First-principles data

Hf2PtNiGe2 [#160] by DFT-HSE06 → theoretical smallest direct gap 1.796 eV, hole mass (harmonic mean over directions) 0.435 m_e
CsVCl6 [#166] by HISS → theoretical smallest direct gap 2.490 eV, shear modulus (Hill average) 1.91 GPa, Young's modulus (Hill average) 5.25 GPa, elastic constant C11 12.75 GPa, elastic constant C12 5.53 GPa, elastic constant C13 2.60 GPa
Cd2Be4Se3Te3 [#156] by DFT-r2SCAN → theoretical smallest direct gap 0.924 eV
NaTaO2 [R3m] by DD-r2SCANH → theoretical smallest direct gap 2.970 eV
CoAsO4 [#12] by rev-vdW-DF2 (remark: doubtful: two programs disagree under rev-vdW-DF2) → theoretical smallest direct gap 1.193 eV
α-NbO2 by DFT-HSE06 → theoretical smallest direct gap 1.595 eV, shear modulus (Hill average) 99.75 GPa, Young's modulus (Hill average) 263.2 GPa, elastic constant C11 429.5 GPa, elastic constant C12 107.8 GPa, elastic constant C13 175.9 GPa; vs experiment: shear modulus = 97.19 GPa (tetragonal, 296 K, Hill average from single-crystal constants, ultrasonic pulse), C11 = 433 GPa (single crystal, 293 K), C12 = 93 GPa (low-temperature phase (distorted rutile), at low temperature), C13 = 171 GPa (low-temperature phase (distorted rutile), at low temperature)
PdN2F14 [#87], +4.5% biaxial strain in the (001) plane by r2SCAN+rVV10 → theoretical smallest direct gap 2.853 eV
Rb2SrCaAsP [#6] by DFT-HSE06 → theoretical smallest direct gap 1.990 eV, hole mass (harmonic mean over directions) 1.093 m_e
Ca2PbCl6 [P-31m], -0.75% biaxial strain in the (0001) plane by HSE06+D3 → theoretical smallest direct gap 5.122 eV, energy relative to the unstrained cell 0.672 meV/atom, mean in-plane stress, positive in tension -0.396 GPa
Ba2HfZrF12 [#21] by DFT-HSE06 → theoretical smallest direct gap 8.864 eV
Ba2SiSSe3 [P21/m] by DFT-HSE06 → theoretical smallest direct gap 3.354 eV
CsNa2As [Fm-3m] by GW (G₀W₀@HSE06) → theoretical smallest direct gap 1.804 eV
Rb2AgTlF6 [Fm-3m] by DFT-r2SCAN (remark: doubtful) → theoretical smallest direct gap 0.752 eV
K3AlF6 [R-3] by WC → theoretical smallest direct gap 6.707 eV
Sr2Ca2Bi2Se [#139] by DFT-HSE06 → theoretical smallest direct gap 0.884 eV, median energy of the optical transitions 3.074 eV
MgLa2TiO6 [#148], on the lattice of MgLa2SnO6 by SCAN → theoretical smallest direct gap 3.670 eV
MgIn2GeN4 [#121] by M06-SX → theoretical smallest direct gap 2.333 eV
In2GeTe [#122] by DFT-HSE06 → theoretical smallest direct gap 0.413 eV
Cd5MgS5Se [#8] by HSE06@PBE → theoretical smallest direct gap 2.126 eV
Mg2Pb2P3As [C2], on the lattice of Mg2Sn2P3As by DFT-r2SCAN → theoretical smallest direct gap 0.782 eV
KAgO2 [#15] by CAM-B3LYP → theoretical smallest direct gap 6.456 eV
Au4Hf2Se5S [#6] by DFT-HSE06 → theoretical smallest direct gap 0.792 eV
BaSrBi4O12 [C2/m] by optPBE-vdW → theoretical smallest direct gap 1.517 eV
C8H18N2O4 [#12], at 6 GPa by HSE06+D3(BJ) → theoretical smallest direct gap 6.454 eV
C8H6Se2 [#14], at 2 GPa by HSE06+D3 → theoretical smallest direct gap 3.294 eV, hole mass (harmonic mean over directions) 1.900 m_e
Ga4B3N7 [#146] by DFT-PBEsol → theoretical smallest direct gap 3.525 eV
N2O [#62], at 4 GPa by HSE06+D3 → theoretical smallest direct gap 7.460 eV
YAgO2 [#194] by mTASK → theoretical smallest direct gap 4.260 eV
MgS [#156] by DFT-HSE06 → theoretical smallest direct gap 4.525 eV, hole mass (harmonic mean over directions) 0.852 m_e
Ag2GeSTe2 [Cmc21], +1.6% uniaxial strain along [100] by DFT-r2SCAN → theoretical smallest direct gap 0.422 eV
Mg2Cd2ZnTe5 [#44] by r2SCAN0 → theoretical smallest direct gap 3.137 eV, median energy of the optical transitions 6.399 eV
CaZnCdSO6 [R3] by B3PW91 (remark: doubtful: the cells may differ in a second way, such as a distortion that only some of them made, so their differences needn't come from the stated change) → theoretical smallest direct gap 4.176 eV